Task: estimate the LAK on r²SCAN geometries result for an In atom (neighbours O at 2.04, 2.09, 2.17, 2.17 and 2.25 Å; nearest metal Ga at 3.14 Å; 4.07 Å from the defect) at interstitial H (charge 0; as H on metal; nearest metals Ga at 2.0 Å, Ga at 2.7 Å, Ga at 2.8 Å, Ga at 3.0 Å and Ga at 3.1 Å) in amorphous In-Ga oxide (In:Ga = 1:2) (remark: a learned potential made the glass; the isotropic part lacks core polarization; this form is never the stable one in HSE06).
Answer: isotropic part of the ¹¹⁵In hyperfine tensor 44.0 MHz, principal hyperfine parameter Aii of ¹¹⁵In (smallest in magnitude) 41.9 MHz, A_mid(¹¹⁵In) (hyperfine principal value of intermediate magnitude) 42.1 MHz and largest-magnitude principal value of the ¹¹⁵In hyperfine tensor 47.9 MHz

Q: What does LAK on r²SCAN geometries give for an In atom (neighbours O at 2.13, 2.14, 2.15, 2.15, 2.27 and 2.36 Å; nearest metal Zn at 3.08 Å; 6.1 Å from the defect) at an O vacancy holding one H (charge 0; as H on metal; the missing O was bonded to 4 Zn; nearest metals Zn at 1.7 Å, Zn at 1.8 Å, Zn at 2.3 Å, Zn at 3.2 Å and Zn at 3.4 Å) in amorphous In-Zn oxide (In:Zn = 1:2) (remark: not checked against measurements; a learned potential made the glass; the isotropic part lacks core polarization; this form is never the stable one in HSE06)?
A: The isotropic part of the ¹¹⁵In hyperfine tensor is 25.1 MHz, the principal hyperfine parameter Aii of ¹¹⁵In (smallest in magnitude) is 24.6 MHz, the A_mid(¹¹⁵In) (hyperfine principal value of intermediate magnitude) is 24.8 MHz and the largest-magnitude principal value of the ¹¹⁵In hyperfine tensor is 26.0 MHz.

Q: What does HSE06 on r²SCAN geometries give for an In atom (neighbours O at 2.09, 2.15, 2.16 and 2.16 Å; nearest metal Zn at 2.91 Å; 1.85 Å from the defect) with the most spin in its sphere at an O vacancy (charge +1; the missing O was bonded to 3 In and 1 Zn; nearest metals In at 1.9 Å, Zn at 2.2 Å, In at 2.5 Å, In at 2.8 Å and In at 2.9 Å) in low-density a-InGaZnO4 model with ρ = 5.53 g·cm⁻³ (remark: not checked against measurements; a learned potential made the glass; this method's Ga and In couplings were 30 to 70% too small in two measured radicals; the isotropic part lacks core polarization; this form is never the stable one in HSE06)?
A: The isotropic part of the ¹¹⁵In hyperfine tensor is 2640 MHz, the principal hyperfine parameter Aii of ¹¹⁵In (smallest in magnitude) is 2565 MHz, the A_mid(¹¹⁵In) (hyperfine principal value of intermediate magnitude) is 2569 MHz and the largest-magnitude principal value of the ¹¹⁵In hyperfine tensor is 2787 MHz.

Task: estimate the r²SCAN result for an In atom (neighbours O at 2.09, 2.14 and 2.15 Å; nearest metal Ga at 2.95 Å; 1.79 Å from the defect) with the most spin in its sphere at an O vacancy holding one H (charge 0; as H on metal; the missing O was bonded to 2 In and 1 Ga; nearest metals Ga at 1.6 Å, In at 1.8 Å, In at 3.2 Å, Ga at 3.2 Å and Zn at 3.5 Å) in amorphous In-Ga-Zn-O (In:Ga:Zn = 2:1:2) (remark: not checked against measurements; a learned potential made the glass; this method's Ga and In couplings were 30 to 70% too small in two measured radicals; the isotropic part lacks core polarization; this form is never the stable one in HSE06).
Answer: isotropic part of the ¹¹⁵In hyperfine tensor 5437 MHz, principal hyperfine parameter Aii of ¹¹⁵In (smallest in magnitude) 5338 MHz, A_mid(¹¹⁵In) (hyperfine principal value of intermediate magnitude) 5340 MHz and largest-magnitude principal value of the ¹¹⁵In hyperfine tensor 5634 MHz

Q: What does HSE06 on r²SCAN geometries give for an In atom (neighbours O at 2.09, 2.13, 2.15, 2.15 and 2.23 Å; nearest metal Zn at 3.01 Å; 4.16 Å from the defect) at an O vacancy (charge +1; the missing O was bonded to 2 In, 1 Ga and 1 Zn; nearest metals In at 2.4 Å, In at 2.4 Å, Zn at 2.5 Å, Ga at 2.7 Å and Ga at 3.2 Å) in amorphous In-Ga-Zn-O (In:Ga:Zn = 2:1:3) (remark: not checked against measurements; a learned potential made the glass; it may ionize in a larger cell; this method's Ga and In couplings were 30 to 70% too small in two measured radicals; the isotropic part lacks core polarization; this form is never the stable one in HSE06)?
A: The isotropic part of the ¹¹⁵In hyperfine tensor is 57.5 MHz, the principal hyperfine parameter Aii of ¹¹⁵In (smallest in magnitude) is 55.7 MHz, the A_mid(¹¹⁵In) (hyperfine principal value of intermediate magnitude) is 56.1 MHz and the largest-magnitude principal value of the ¹¹⁵In hyperfine tensor is 60.8 MHz.

Task: estimate the r²SCAN result for an In atom (neighbours O at 2.07, 2.07, 2.07 and 2.12 Å; nearest metal Ga at 3.06 Å; 2.43 Å from the defect) at an O vacancy (charge +1; the missing O was bonded to 3 In and 1 Zn; nearest metals Zn at 1.9 Å, In at 2.0 Å, In at 2.4 Å, In at 2.7 Å and Zn at 3.5 Å) in amorphous In-Ga-Zn-O (In:Ga:Zn = 2:1:1) (remark: not checked against measurements; a learned potential made the glass; this method's Ga and In couplings were 30 to 70% too small in two measured radicals; the isotropic part lacks core polarization; this form is never the stable one in HSE06).
Answer: isotropic part of the ¹¹⁵In hyperfine tensor 105 MHz, principal hyperfine parameter Aii of ¹¹⁵In (smallest in magnitude) 88.0 MHz, A_mid(¹¹⁵In) (hyperfine principal value of intermediate magnitude) 91.0 MHz and largest-magnitude principal value of the ¹¹⁵In hyperfine tensor 134 MHz

Task: estimate the HSE06 on r²SCAN geometries result for an In atom (neighbours O at 2.03, 2.05, 2.14, 2.16 and 2.62 Å; nearest metal Zn at 3.12 Å; 4.28 Å from the defect) at an O vacancy (charge +1; the missing O was bonded to 2 Ga and 1 Zn; nearest metals Ga at 1.9 Å, Zn at 2.6 Å, Ga at 2.9 Å, Zn at 3.1 Å and Zn at 3.2 Å) in amorphous In-Ga-Zn-O (In:Ga:Zn = 1:1:2) (remark: not checked against measurements; a learned potential made the glass; this method's Ga and In couplings were 30 to 70% too small in two measured radicals; the isotropic part lacks core polarization; this form is never the stable one in HSE06).
Answer: isotropic part of the ¹¹⁵In hyperfine tensor 62.1 MHz, principal hyperfine parameter Aii of ¹¹⁵In (smallest in magnitude) 60.1 MHz, A_mid(¹¹⁵In) (hyperfine principal value of intermediate magnitude) 60.6 MHz and largest-magnitude principal value of the ¹¹⁵In hyperfine tensor 65.6 MHz

Task: estimate the r²SCAN result for an In atom (neighbours O at 2.10, 2.11, 2.15, 2.25, 2.29 and 2.63 Å; nearest metal Ga at 3.12 Å; 4.17 Å from the defect) at an O vacancy (charge +1; the missing O was bonded to 2 In and 1 Ga; nearest metals In at 1.7 Å, Ga at 1.8 Å, In at 2.5 Å, Ga at 2.9 Å and Zn at 3.0 Å) in amorphous In-Ga-Zn-O (In:Ga:Zn = 2:3:1) (remark: not checked against measurements; a learned potential made the glass; this method's Ga and In couplings were 30 to 70% too small in two measured radicals; the isotropic part lacks core polarization; this form is never the stable one in HSE06).
Answer: isotropic part of the ¹¹⁵In hyperfine tensor 82.7 MHz, principal hyperfine parameter Aii of ¹¹⁵In (smallest in magnitude) 78.0 MHz, A_mid(¹¹⁵In) (hyperfine principal value of intermediate magnitude) 79.2 MHz and largest-magnitude principal value of the ¹¹⁵In hyperfine tensor 91.0 MHz

Task: estimate the r²SCAN result for an In atom (neighbours O at 2.05, 2.16, 2.18, 2.29 and 2.38 Å; nearest metal Zn at 3.13 Å; 2.13 Å from the defect) at an O vacancy (charge +1; the missing O was bonded to 4 In; nearest metals In at 1.9 Å, In at 2.1 Å, In at 2.1 Å, In at 2.5 Å and Zn at 3.2 Å) in amorphous In-Ga-Zn-O (In:Ga:Zn = 5:1:3) (remark: not checked against measurements; a learned potential made the glass; the structure isn't a minimum in HSE06; it may ionize in a larger cell; this method's Ga and In couplings were 30 to 70% too small in two measured radicals; the isotropic part lacks core polarization; this form is never the stable one in HSE06).
Answer: isotropic part of the ¹¹⁵In hyperfine tensor 941 MHz, principal hyperfine parameter Aii of ¹¹⁵In (smallest in magnitude) 916 MHz, A_mid(¹¹⁵In) (hyperfine principal value of intermediate magnitude) 917 MHz and largest-magnitude principal value of the ¹¹⁵In hyperfine tensor 989 MHz

Task: estimate the HSE06 on r²SCAN geometries result for an In atom (neighbours O at 2.13, 2.19, 2.28, 2.43 and 2.61 Å; nearest metal Ga at 2.98 Å; 2.55 Å from the defect) with the most spin in its sphere at an O vacancy holding one H (charge 0; as H on metal; the missing O was bonded to 3 In and 1 Ga; nearest metals Ga at 2.2 Å, In at 2.4 Å, In at 2.5 Å, In at 2.6 Å and Zn at 3.1 Å) in amorphous In-Ga-Zn oxide (In:Ga:Zn = 1:2:1) (remark: not checked against measurements; a learned potential made the glass; it may ionize in a larger cell; this method's Ga and In couplings were 30 to 70% too small in two measured radicals; the isotropic part lacks core polarization; this form is never the stable one in HSE06).
Answer: isotropic part of the ¹¹⁵In hyperfine tensor 7596 MHz, principal hyperfine parameter Aii of ¹¹⁵In (smallest in magnitude) 7536 MHz, A_mid(¹¹⁵In) (hyperfine principal value of intermediate magnitude) 7549 MHz and largest-magnitude principal value of the ¹¹⁵In hyperfine tensor 7702 MHz

Q: What does HSE06 on r²SCAN geometries give for an In atom (neighbours O at 2.07, 2.09, 2.18 and 2.26 Å; H at 2.33 Å; nearest metal Zn at 2.84 Å; 1.97 Å from the defect) at an O vacancy holding one H (charge 0; as H on metal; the missing O was bonded to 2 In and 1 Zn; nearest metals In at 2.0 Å, In at 2.0 Å, Zn at 3.0 Å, Zn at 3.3 Å and In at 3.7 Å) in amorphous indium-zinc oxide (2:1 In:Zn) (remark: not checked against measurements; a learned potential made the glass; it may ionize in a larger cell; this method's Ga and In couplings were 30 to 70% too small in two measured radicals; the isotropic part lacks core polarization; this form is never the stable one in HSE06)?
A: The isotropic part of the ¹¹⁵In hyperfine tensor is 370 MHz, the principal hyperfine parameter Aii of ¹¹⁵In (smallest in magnitude) is 352 MHz, the A_mid(¹¹⁵In) (hyperfine principal value of intermediate magnitude) is 354 MHz and the largest-magnitude principal value of the ¹¹⁵In hyperfine tensor is 403 MHz.

Task: estimate the HSE06 on r²SCAN geometries result for an In atom (neighbours O at 2.03, 2.07, 2.10, 2.22 and 2.35 Å; H at 2.42 Å; nearest metal Zn at 3.18 Å; 2.42 Å from the defect) at interstitial H (charge 0; as H on metal; nearest metals Zn at 1.6 Å, Zn at 1.9 Å, In at 2.4 Å, Zn at 3.1 Å and Zn at 3.2 Å) in amorphous In-Zn oxide (In:Zn = 1:1) (remark: a learned potential made the glass; the structure isn't a minimum in HSE06; this method's Ga and In couplings were 30 to 70% too small in two measured radicals; the isotropic part lacks core polarization; this form is never the stable one in HSE06).
Answer: isotropic part of the ¹¹⁵In hyperfine tensor -100 MHz, principal hyperfine parameter Aii of ¹¹⁵In (smallest in magnitude) -96.0 MHz, A_mid(¹¹⁵In) (hyperfine principal value of intermediate magnitude) -100 MHz and largest-magnitude principal value of the ¹¹⁵In hyperfine tensor -104 MHz

Task: estimate the r²SCAN result for an In atom (neighbours O at 2.08, 2.11, 2.14, 2.15 and 2.23 Å; nearest metal Ga at 3.08 Å; 2.6 Å from the defect) at an O vacancy (charge +1; the missing O was bonded to 3 In and 1 Ga; nearest metals Ga at 1.9 Å, In at 2.3 Å, In at 2.6 Å, In at 2.6 Å and Ga at 3.2 Å) in amorphous In-Ga-Zn-O (In:Ga:Zn = 1:4:1) (remark: not checked against measurements; a learned potential made the glass; this method's Ga and In couplings were 30 to 70% too small in two measured radicals; the isotropic part lacks core polarization; this form is never the stable one in HSE06).
Answer: isotropic part of the ¹¹⁵In hyperfine tensor 205 MHz, principal hyperfine parameter Aii of ¹¹⁵In (smallest in magnitude) 203 MHz, A_mid(¹¹⁵In) (hyperfine principal value of intermediate magnitude) 205 MHz and largest-magnitude principal value of the ¹¹⁵In hyperfine tensor 208 MHz

Q: What does r²SCAN give for an In atom (neighbours O at 2.11, 2.12 and 2.18 Å; nearest metal Zn at 2.85 Å; 1.72 Å from the defect) with the most spin in its sphere at an O vacancy holding one H (charge 0; as H on metal; the missing O was bonded to 1 In and 2 Zn; nearest metals In at 1.7 Å, Zn at 2.2 Å, Zn at 2.5 Å, Zn at 2.6 Å and Zn at 3.1 Å) in amorphous indium-zinc oxide (1:5 In:Zn) (remark: not checked against measurements; a learned potential made the glass; this method's Ga and In couplings were 30 to 70% too small in two measured radicals; the isotropic part lacks core polarization; this form is never the stable one in HSE06)?
A: The isotropic part of the ¹¹⁵In hyperfine tensor is 4153 MHz, the principal hyperfine parameter Aii of ¹¹⁵In (smallest in magnitude) is 4053 MHz, the A_mid(¹¹⁵In) (hyperfine principal value of intermediate magnitude) is 4054 MHz and the largest-magnitude principal value of the ¹¹⁵In hyperfine tensor is 4352 MHz.

Q: What does HSE06 on r²SCAN geometries give for an In atom (neighbours O at 2.11, 2.14, 2.15, 2.27 and 2.53 Å; H at 1.87 Å; nearest metal Zn at 2.95 Å; 1.87 Å from the defect) at an O vacancy holding one H (charge 0; as H on metal; the missing O was bonded to 2 In, 1 Ga and 1 Zn; nearest metals Zn at 1.9 Å, Ga at 2.0 Å, In at 2.1 Å, In at 2.2 Å and Ga at 3.7 Å) in amorphous In-Ga-Zn-O (In:Ga:Zn = 3:1:2) (remark: not checked against measurements; a learned potential made the glass; it may ionize in a larger cell; this method's Ga and In couplings were 30 to 70% too small in two measured radicals; the isotropic part lacks core polarization; this form is never the stable one in HSE06)?
A: The isotropic part of the ¹¹⁵In hyperfine tensor is 337 MHz, the principal hyperfine parameter Aii of ¹¹⁵In (smallest in magnitude) is 323 MHz, the A_mid(¹¹⁵In) (hyperfine principal value of intermediate magnitude) is 324 MHz and the largest-magnitude principal value of the ¹¹⁵In hyperfine tensor is 363 MHz.

Q: What does LAK on r²SCAN geometries give for an In atom (neighbours O at 2.10, 2.12, 2.18, 2.20, 2.26 and 2.38 Å; nearest metal Ga at 2.95 Å; 4.54 Å from the defect) at an O vacancy holding one H (charge 0; as H on metal; the missing O was bonded to 3 Ga; nearest metals Ga at 1.7 Å, Ga at 1.8 Å, Ga at 2.2 Å, Ga at 3.4 Å and Ga at 3.5 Å) in amorphous indium-gallium oxide (1:5 In:Ga) (remark: not checked against measurements; a learned potential made the glass; it may ionize in a larger cell; the isotropic part lacks core polarization; this form is never the stable one in HSE06)?
A: The isotropic part of the ¹¹⁵In hyperfine tensor is 81.0 MHz, the principal hyperfine parameter Aii of ¹¹⁵In (smallest in magnitude) is 80.0 MHz, the A_mid(¹¹⁵In) (hyperfine principal value of intermediate magnitude) is 80.0 MHz and the largest-magnitude principal value of the ¹¹⁵In hyperfine tensor is 82.0 MHz.

Task: estimate the LAK on r²SCAN geometries result for an In atom (neighbours O at 2.16, 2.17, 2.18, 2.20 and 2.31 Å; nearest metal Ga at 2.97 Å; 2.13 Å from the defect) at an O vacancy (charge +1; the missing O was bonded to 1 In, 1 Ga and 2 Zn; nearest metals Ga at 1.6 Å, In at 2.1 Å, Zn at 2.2 Å, Zn at 2.9 Å and Zn at 2.9 Å) in amorphous In-Ga-Zn oxide (In:Ga:Zn = 5:1:6) (remark: not checked against measurements; a learned potential made the glass; it may ionize in a larger cell; the isotropic part lacks core polarization; this form is never the stable one in HSE06).
Answer: isotropic part of the ¹¹⁵In hyperfine tensor 1269 MHz, principal hyperfine parameter Aii of ¹¹⁵In (smallest in magnitude) 1212 MHz, A_mid(¹¹⁵In) (hyperfine principal value of intermediate magnitude) 1212 MHz and largest-magnitude principal value of the ¹¹⁵In hyperfine tensor 1384 MHz

Q: What does HSE06 on r²SCAN geometries give for an In atom (neighbours O at 2.05, 2.09, 2.10, 2.15 and 2.32 Å; nearest metal In at 3.20 Å; 4.94 Å from the defect) at an O vacancy (charge +1; the missing O was bonded to 2 Ga and 1 Zn; nearest metals Ga at 1.8 Å, Ga at 1.8 Å, Zn at 2.1 Å, Ga at 2.9 Å and Zn at 3.5 Å) in amorphous In-Ga-Zn-O (In:Ga:Zn = 1:3:2) (remark: not checked against measurements; a learned potential made the glass; this method's Ga and In couplings were 30 to 70% too small in two measured radicals; the isotropic part lacks core polarization; this form is never the stable one in HSE06)?
A: The isotropic part of the ¹¹⁵In hyperfine tensor is 24.1 MHz, the principal hyperfine parameter Aii of ¹¹⁵In (smallest in magnitude) is 22.9 MHz, the A_mid(¹¹⁵In) (hyperfine principal value of intermediate magnitude) is 23.0 MHz and the largest-magnitude principal value of the ¹¹⁵In hyperfine tensor is 26.5 MHz.